Computed values

## aqueous [Mn(C2H3O2)(H2O)5]²⁺, octahedral, quintet, ligand bound by 1 carboxyl O; ligand, in any protonation state: acetate
B3LYP-D4/C-PCM with no outer waters results
length of the bond between Mn and the carboxyl O of the ligand: 1.858 angstrom
shortest Mn–O(aqua) bond length: 1.970 angstrom
maximum Mn–O distance to coordinated water: 2.202 angstrom